At the transition-state theory with Eckart tunneling on r2SCAN-D4//ωB97X-D3(BJ) (ωB97X-V for some structures) level, the ligand-exchange pathway from WHCl₄ + SiH₄ to WH₂Cl₃ + SiH₃Cl in the gas phase (remark: not checked against measurements; strong spin-orbit coupling is left out) shows a base-10 logarithm of the limiting high-pressure rate constant k∞ in cm³ molecule⁻¹ s⁻¹ at 100 °C of -20.3, a base-10 logarithm of the limiting high-pressure rate constant k∞ in cm³ molecule⁻¹ s⁻¹ at 200 °C of -18.9, a base-10 logarithm of the limiting high-pressure rate constant k∞ in cm³ molecule⁻¹ s⁻¹ at 300 °C of -17.9 and a base-10 logarithm of the limiting high-pressure rate constant k∞ in cm³ molecule⁻¹ s⁻¹ at 400 °C of -17.3.